{"formula": "Sr3MgIn", "sg": "Cmcm", "case": "(001) surface, 11.5 Å film", "xc": "HSE06", "remark": "doubtful: it includes the strain energy of another functional's geometry", "surface energy [J/m2]": 0.48}